First-principles data

compound	symmetry	case	method	result
half-Heusler YAuSn	F-43m	-	r²SCAN	net magnetization 0.00 Bohr magnetons per atom
lithium molybdenum oxide (Li2MoO4)	Fd-3m	-	DD-r2SCANH with spin-orbit coupling	calculated E_gap 6.98 eV
TiSi2O6(001) slab	C2	-	r²SCAN	IP 8.50 eV
Rh2ZnTe	I4/mmm	(114) surface	r²SCAN	surface energy σ 0.41 J/m²